Calculated properties

Compound & Symmetry & System & Method & Remark & Result \\
\hline
Mo$_2$O$_9$Zn$_3$ & P2$_1$/m, No. 11 & - & PBEsol+SOC & - & computed widest band gap in the vicinity of the Fermi level 2.899 eV; computed energy of the lowest unoccupied state relative to the highest occupied state 2.899 eV \\
AgFeSc$_2$ (110) & P4/mmm, No. 123 & 4.4 Å film & WC & doubtful & electronic DOS in a window of about ±0.2 eV centered on the Fermi energy 1.379 states/eV per atom \\
MgPd$_2$Zr & Cmcm, No. 63 & - & DFT-PBEsol & - & electronic DOS in a window of about ±0.4 eV centered on the Fermi energy 0.630 states/eV per atom \\
Mg3Pd & P63cm & - & r²SCAN+D3(BJ)-ATM & - & electronic DOS in a window of about ±0.4 eV centered on the Fermi energy 0.408 states/eV per atom \\
AsIn$_3$N$_2$ & Cm, No. 8 & neutral indium vacancy defect (site 6 of 6), 36-atom cell & DFT-PBEsol & - & electronic DOS in a window of about ±0.4 eV centered on the Fermi energy 0.132 states/eV per atom \\
CaZnIn5 & P4/mmm & Sn substituting for Zn, 1 in 4 & vdW-DF3-opt2 & doubtful: it includes the strain energy of another functional's geometry & substitution energy E$_{sub}$ 0.34 eV \\
YTiNO2 & I212121 & neutral O interstitial, 40-atom cell, from the pure elements & r²SCAN+rVV10 & - & energy of formation 1.08 eV \\
AlCo$_2$Si (110) & P4/mmm, No. 123 & 11.4 Å film & SCAN+rVV10 & - & electron work function 5.06 eV \\
Sc4AgCu2Zn & R-3m & Pt substituting for Cu, 1 in 8 & DFT-PBEsol & - & substitution energy E$_{sub}$ -2.15 eV \\
Hf$_3$S$_4$Se$_2$ & P31m, No. 157 & - & HSE06+D3 & - & atomic volume 23.7 Å³ per atom \\
GeMo$_4$Si$_2$V (101) & I4/mcm, No. 140 & 10.8 Å film & DFT-r2SCAN & - & computed energy gap 0.00 eV \\
AgAuSn$_8$ & C222, No. 21 & - & SCAN & doubtful: it includes the strain energy of another functional's geometry & E$_f$ 0.02 eV per atom \\